Simulation summary

GaCu₂Y₂ [No. 65]; TM; density of states within about 0.2 eV of the Fermi energy 0.693 states/eV per atom